DFT results

1. alpha-Al2O3 in R-3c, C on Al's site next to Ga on Al's site, charge +2, spin 1/2, about C1 symmetry, nucleus: O with 3 Al at 1.77 to 1.87 Å, 2.74 Å from the atom with the most spin: HSE principal component of A(¹⁷O) with the smallest absolute value -0.06 MHz, oxygen-17 hyperfine interaction tensor eigenvalue with the middle absolute value -0.09 MHz, ¹⁷O A-tensor eigenvalue of largest magnitude -11.1 MHz, core spin-polarisation contribution to A_iso(¹⁷O) 2.75 MHz
2. Mo(110) (clean surface), surface Mo atom (bonded to 10 Mo, and to 3 C and Co of the adsorbate; 0.5 Å above the adsorbate-free surface's top heavy atom) beside intact adsorbed dicobalt hexacarbonyl tert-butylacetylene, at a coverage of 0.65/nm²: r2SCAN ΔSCF on r2SCAN+rVV10 geometries (remark: its lab check passed, but had no case like this; partly dissociated, with a bond stretched by over 18%) Mo 3d5/2 core-level binding energy relative to EF (calibrated against one experimental peak) 227.95 eV, Mo 3d5/2 relative binding energy (substrate line set to zero) 0.06 eV, Mo 3d5/2 core-level shift excluding final-state screening, relative to the same line of the substrate 0.11 eV, screening component of the substrate-referenced molybdenum 3d5/2 binding-energy shift -0.05 eV
3. rhombohedral lithium metaniobate in R3c, No. 161, barium atom occupying a lithium lattice site (Ba(Li)): r²SCAN (remark: this charge state isn't settled) distance between Ba and its nearest neighbor O in the 0 charge state 2.37 Å, displacement of Ba from the lattice site in charge state 0 0.55 Å
4. the gas-phase dissociative ionization e⁻ + V(NtBu)I3 → V(NtBu)I2⁺ + I + 2 e⁻: r2SCAN-D4//ωB97X-D3(BJ) (remark: not checked against measurements; includes a large, rough spin-orbit shift) thermochemical reaction threshold ΔE(0 K) 10.34 eV